compound, space group, theory, result
RbTl2NbO4, Pmn21, r2SCAN+rVV10, energy above hull 60 meV/atom; cohesive energy 4.89 eV/atom; density 6.19 g/cm³; formation energy with spin-orbit coupling -1.888 eV/atom
BaAu2SnS4, C2221, r2SCAN+rVV10, mean Bader basin volume (Ba) 27.1 Å³; mean Bader basin volume (Au) 25.1 Å³; mean Bader basin volume (Sn) 17.8 Å³; mean Bader basin volume (S) 26.7 Å³